Computed values

bare NiSi(010), in the setting Pnma, whose b is the shortest axis, Ga atom (in Cl2Ga; bonded to 2 Cl, and to 2 Si of the surface) of reacted GaCl3 (split into Cl2Ga (on Ni and Si) and Cl (on Si)), coverage 0.89 per nm²; r2SCAN ΔSCF on r2SCAN+rVV10 geometries (remark: its lab check passed, but had no case like this; the thin slab distorts; the surface is metastable, as it has a lower form; its calibration, in a metal, may not carry over; other products may be lower); EB(Ga 2p3/2) (EF = 0, calibrated to one experimental line): 1116.45 eV
initially bare a-InGaZnO₄ with 7.7 HF adsorbed per nm², removal of one surface atom as GaF3(g), 1.16 nm^2 surface supercell; RPBE//r2SCAN+rVV10 (remark: not checked against measurements; a rebuilt layer, which a real surface needn't reach; an upper bound; one patch of a glass that a learned potential made); minimum removal energy over the sites sampled, any ligands coming from the surface: 1.85 eV
SiO2 on Si(001) under 1.5% biaxial tension, O atom (bonded to 3 Si at 1.75 to 1.92 Å; 2.6 Å from the defect's centre; 1.6 Å into the Si from the interface) at interstitial H (charge +1; 0.4 Å into the amorphous SiO2 from the interface) in a stack; r2SCAN ΔSCF on HSE06 geometries (remark: atoms' shifts narrowly missed their lab check; one small model of the interface; includes a wider rearrangement of the stack; includes this model's interface dipole); O 1s binding energy shift relative to the average inside the defect-free amorphous SiO₂: 0.38 eV
monoclinic HfO2 in P21/c, Sn on Hf's site next to a vacancy of O, on the O site with 3 Hf neighbours at a mean 2.08 Å, net spin 0 μB at charge 0 and 1 μB at charge -1; HSE (remark: such energies were too low in their lab check); Franck-Condon photoionization energy for electron release from charge -1: 1.98 eV
(Mg, Hf)-codoped w-GaN with Mg on 16.7% and Hf on 16.7% of cation sites, (0001) film, +2% biaxial strain, one Ga₃₂Mg₈Hf₈N₄₈ SQS; r2SCAN+rVV10; effective coordination number of N: 3.9; average first-shell bond length of N: 2.001 angstrom
reaction AlCl(SH)(g) + e⁻ → Al(SH)⁺(g) + Cl⁻(g) + e⁻; r2SCAN-D4//ωB97X-D3(BJ) (remark: not checked against measurements); thermochemical threshold Eth(0 K): 8.39 eV
wurtzite GaN with 8.33% Sc on the cation sublattice, stress-free, one Ga₄₄Sc₄N₄₈ SQS, homogeneous ferroelectric reversal along the path through the layered-hexagonal nonpolar reference; HSE06 on r2SCAN+rVV10 geometries (remark: not checked against measurements); activation barrier for ferroelectric switching: 413.8 meV per formula unit
β-Si3N4 in P63/m, B on Si's site next to C on N's site, charge -1, spin 1/2, on the N site with 3 Si at a mean 1.73 Å, about Cs symmetry, nucleus: Si with 4 N at 1.71 to 1.75 Å, 4.1 Å from the atom with the most spin, mean of 2 alike; HSE; Voronoi atomic spin population ρ: 0.002 electrons; integrated p spin density inside the atomic PAW sphere: 0.001 electrons
single gas-phase pair of neutral Mg and Ni atoms, lowest potential curve found, separated-atom asymptote set to zero; scalar-relativistic Hartree-Fock (remark: not checked against measurements); interaction energy at a separation of 1 Å: 55.14 eV; interaction energy at a separation of 1.1 Å: 35.38 eV; interaction energy at a separation of 1.2 Å: 23.76 eV; interaction energy at a separation of 1.3 Å: 16.75 eV; interaction energy at a separation of 1.4 Å: 12.35 eV; interaction energy at a separation of 1.5 Å: 9.022 eV
CrB-type TaB; PBEsol + Boltzmann transport (remark: the same calculation in r2SCAN missed its lab check); phonon-limited electrical resistivity along a at 673 K: 28.9 micro-ohm cm; electrical resistivity due to phonon scattering at 673 K, current along b: 20.4 micro-ohm cm; phonon-limited electrical resistivity along c at 673 K: 19.4 micro-ohm cm; directionally averaged electron-phonon resistivity at 673 K: 22.2 micro-ohm cm
dissociative electron attachment to gas-phase CF₂BrCF₂Br yielding CF₂Br⁻ + CF₂Br, parent molecule: 1,2-dibromotetrafluoroethane; ωB97M-V//ωB97X-D3(BJ) (remark: not checked against measurements); thermochemical threshold Eth(0 K): 1.46 eV
monoclinic ZrO₂, (F_O–N_O) defect complex, most stable configuration of each charge state; r²SCAN (remark: the pair may not be bound; the supercell may bias an open shell's anisotropy; not checked against measurements); min eig(Pij), elastic dipole tensor, q = +3, EF − E_VBM = 0 (positive for expansion): -1.4 eV; elastic dipole P_mid (intermediate eigenvalue, positive for outward expansion of the crystal), charge +3, EF = VBM: 8.3 eV; largest principal elastic dipole component, q = +3, Fermi level referenced to and set at the VBM (positive sign for lattice dilation): 10.8 eV